Simulation summary

When C₁₆H₁₈ (C2/c, #15) is calculated with r2SCAN+rVV10, the distance to the next valence band is 0.00 eV.